Computed values

At the DFT (PBEsol) level, LiCs3Br4 (space group Pm-3m, #221) (remark: doubtful: the cell and its end members may not have kept one structure) shows an energy of mixing from LiBr and CsBr in the Fm-3m structure of 154.2 meV/atom.